{"formula": "K₂Cu₃Se₃", "sg": "#129", "xc": "DFT-PBE", "magnetic moment per atom [μB per atom]": 0.00}